Calculated properties

sX-LDA run on FHNiO [R3m], parallel spin alignment finished: magnetic moment per atom = 0.50 μ_B/atom